Mg at the Σ11 (113)[1-10] symmetric tilt grain boundary in bcc Mo, one solute atom per 0.99 nm² by r2SCAN (remark: this method missed its lab check) → solute segregation energy to the lowest-energy site from a substitutional site in bulk Mo (negative if bound) -1.16 eV